Simulation summary

transition-state theory on rev-vdW-DF2//r2SCAN+rVV10 (no better than guessing on published processes) run on bare W(110) versus amorphous Ta2O5 with 4.7 OH per nm², initial uptake of tetrakis(dimethylamido)hafnium with no inhibitor, precursor at 10 Pa (remark: this method missed its lab check on sticking probabilities; first steps on ideal surfaces, not a film's selectivity; one patch of a glass that a learned potential made; the slab has a lower form; this approach missed its lab check on selectivity; uptake on Ta2O5 may be too high; uptake on W(110) may be too high) finished: log10 of the uptake rate on W(110) over that on Ta2O5 (150 °C) = 0.0, log10 of the uptake rate on W(110) over that on Ta2O5 (250 °C) = 0.0, log10 of the uptake rate on W(110) over that on Ta2O5 (350 °C) = 0.0